Computed values

With r2SCAN meta-GGA, we obtain for CuAu4Sn intermetallic in #146 an enthalpy of formation of 0.01 eV per atom.

Calculations on cadmium telluride (CdTe2) in #61 with r2SCAN+rVV10 yield an enthalpy of formation of -0.28 eV per atom.

With r2SCAN meta-GGA, we obtain for Y7ScO12 in C2/c an enthalpy of formation of -3.86 eV per atom.

Calculations on SSeTl2 in #69 with r2SCAN+rVV10 yield an enthalpy of formation of -0.35 eV per atom.

Calculations on tin oxide (Sn2O3) in #148 with r2SCAN+rVV10 yield an enthalpy of formation of -1.67 eV per atom.

Calculations on HfNb4O8 in Cmce with HSE06 hybrid DFT yield an enthalpy of formation of -2.71 eV per atom.

Calculations on LuHO in P21/c with r2SCAN meta-GGA yield an enthalpy of formation of -2.42 eV per atom.

Calculations on Na2CrF4 in P21/c with r2SCAN+U yield an enthalpy of formation of -2.87 eV per atom.